Computed values

crystal  symmetry  theory  result
triclinic C13H11CoNO6  P-1, No. 2  r2SCAN+rVV10  quadrupole coupling size (Co) 88.8 MHz; highest NQR line (Co) 18.9 MHz
monoclinic Mg3CuIn  C2/m, No. 12  r²SCAN  quadrupole coupling size (In) 50.4 MHz; highest NQR line (In) 8.17 MHz
monoclinic Cu2Mn2O7  C2/c, No. 15  r2SCAN+U  quadrupole coupling size (Mn) 18.4 MHz; highest NQR line (Mn) 5.29 MHz
tetragonal Ti2Cu  I4/mmm, No. 139  r²SCAN  quadrupole coupling size (Cu) 21.2 MHz; highest NQR line (Cu) 10.6 MHz
rhombohedral dimolybdenum nitride  R-3m, No. 166  r²SCAN  quadrupole coupling size (N) 0.231 MHz; highest NQR line (N) 0.173 MHz
rhombohedral LuAl3(BO3)4  R32, No. 155  r²SCAN  quadrupole coupling size (Al) 1.28 MHz; highest NQR line (Al) 0.383 MHz
tetragonal ZnGaSb2  I-42d, No. 122  r2SCAN+rVV10  quadrupole coupling size (Ga) 0.611 MHz; highest NQR line (Ga) 0.305 MHz; field gradient Vzz (Sb) 5.77 ×10²¹ V/m²; field gradient's asymmetry (Sb) 0.78; quadrupole coupling size (Sb) 75.8 MHz; highest NQR line (Sb) 20.8 MHz
RbC4O2N2H3S  C2/m  r²SCAN  quadrupole coupling size (O) 7.48 MHz; highest NQR line (O) 2.00 MHz; field gradient Vzz (N) -5.44 ×10²¹ V/m²; field gradient's asymmetry (N) 0.62; quadrupole coupling size (N) 2.69 MHz; highest NQR line (N) 2.43 MHz
monoclinic CsSb2F7  C2/c, No. 15  r²SCAN  quadrupole coupling size (Sb) 468 MHz; highest NQR line (Sb) 140 MHz
tetragonal Y5InGa2  I4/mcm, No. 140  r²SCAN  quadrupole coupling size (Ga) 20.6 MHz; highest NQR line (Ga) 10.6 MHz
hexagonal CoNi3Rh3  P63/m, No. 176  r²SCAN  quadrupole coupling size (Ni) 5.44 MHz; highest NQR line (Ni) 2.96 MHz; field gradient Vzz (Rh) 1.48 ×10²¹ V/m²; field gradient's asymmetry (Rh) 0.71
tetragonal ordered LaZn2In1.5Al0.5  P-4m2, No. 115  r²SCAN  quadrupole coupling size (Al) 7.92 MHz; highest NQR line (Al) 2.38 MHz
tetragonal BaLa2In2  P4/mbm, No. 127  r²SCAN  quadrupole coupling size (La) 42.9 MHz; highest NQR line (La) 8.45 MHz; field gradient Vzz (In) -13.1 ×10²¹ V/m²; field gradient's asymmetry (In) 0.88; quadrupole coupling size (In) 245 MHz; highest NQR line (In) 38.2 MHz
tetragonal MnPd5S  P4/mmm, No. 123  r²SCAN  quadrupole coupling size (S) 1.12 MHz; highest NQR line (S) 0.560 MHz
hexagonal Sc3Zr3IrTe2  P-62m, No. 189  r²SCAN  quadrupole coupling size (Zr) 26.7 MHz; highest NQR line (Zr) 7.45 MHz; field gradient Vzz (Te) -10.2 ×10²¹ V/m²; field gradient's asymmetry (Te) 0.00
NiAlIrO6  P-31c  r2SCAN+U  quadrupole coupling size (Al) 0.616 MHz; highest NQR line (Al) 0.185 MHz; field gradient Vzz (O) 5.62 ×10²¹ V/m²; field gradient's asymmetry (O) 0.33; quadrupole coupling size (O) 3.48 MHz; highest NQR line (O) 1.02 MHz
monoclinic Ba3GeN  C2/m, No. 12  r2SCAN+rVV10  quadrupole coupling size (N) 0.390 MHz; highest NQR line (N) 0.368 MHz
orthorhombic Rb2MoO2F4  Ama2, No. 40  r²SCAN  quadrupole coupling size (O) 3.57 MHz; highest NQR line (O) 1.06 MHz
orthorhombic GdMnB4  Pbam, No. 55  r²SCAN  quadrupole coupling size (Mn) 45.2 MHz; highest NQR line (Mn) 12.5 MHz
tetragonal Mn2Pd9In  P4/mmm, No. 123  r²SCAN  quadrupole coupling size (In) 3.88 MHz; highest NQR line (In) 0.646 MHz
rhombohedral Co3NiAs12  R-3, No. 148  r²SCAN  quadrupole coupling size (Ni) 7.50 MHz; highest NQR line (Ni) 3.75 MHz
triclinic C16H12ClNO3  P-1, No. 2  r2SCAN+rVV10  quadrupole coupling size (Cl) 68.0 MHz; highest NQR line (Cl) 34.2 MHz
rhombohedral Nb2CrCo3  R-3m, No. 166  r²SCAN  quadrupole coupling size (Cr) 6.23 MHz; highest NQR line (Cr) 3.31 MHz; field gradient Vzz (Co) -3.52 ×10²¹ V/m²; field gradient's asymmetry (Co) 0.61; quadrupole coupling size (Co) 35.7 MHz; highest NQR line (Co) 7.35 MHz
hexagonal RbCmS2  P63/mmc, No. 194  r2SCAN+rVV10  quadrupole coupling size (S) 0.131 MHz; highest NQR line (S) 0.067 MHz